We ran DFT (PBEsol) on tetragonal Pt₉MnTa₂ [No. 123] and found that its cell volume per atom is 15.2 Å^3/atom.
When orthorhombic Hg₁₂RbCs₂As₉ [No. 65] is calculated with DFT (PBEsol), the cell volume per atom is 26.1 Å^3/atom.
We ran MACE-MPA-0 (machine-learned potential) on rhombohedral GaPd₂RhSc₄ [No. 166] and found that its cell volume per atom is 18.1 Å^3/atom.
We ran MACE-MPA-0 (machine-learned potential) on cubic Ta₃Ca₄NaO₁₂ [No. 229] and found that its cell volume per atom is 13.4 Å^3/atom.
We ran r2SCAN meta-GGA on Zr2Ir2SnAl [P-6m2] and found that its cell volume per atom is 17.8 Å^3/atom.
When tetragonal HfRu₂Ge₂ [No. 139] is calculated with SevenNet-l3i5 (machine-learned potential), the cell volume per atom is 16.8 Å^3/atom.
We ran GFN1-xTB (tight binding) on monoclinic Ti₆C₃N₂ [No. 12] (ε_biax = -3% in the (010) plane) and found that its cell volume per atom is 10.1 Å^3/atom.
When Co2Ni2Cu [R3m] is calculated with EAM (force field), the cell volume per atom is 11.2 Å^3/atom.
When orthorhombic Ni₃Pd₃Fe₂ [No. 47] (ε_biax = -2% in the (001) plane) is calculated with EAM (force field), the cell volume per atom is 12.6 Å^3/atom.
When tetragonal PbRhIrSc₃ [No. 139] (ordered, space group I4/mmm, 100% unlike pairs) is calculated with r2SCAN meta-GGA, the cell volume per atom is 19.4 Å^3/atom.
We ran r2SCAN meta-GGA on monoclinic AlCdCuS₃ [No. 8] and found that its cell volume per atom is 20.5 Å^3/atom.
We ran PET-MAD-S 1.6+D3(BJ) (machine-learned potential) on orthorhombic Cd₄PbSe₅ [No. 44] and found that its cell volume per atom is 30.3 Å^3/atom.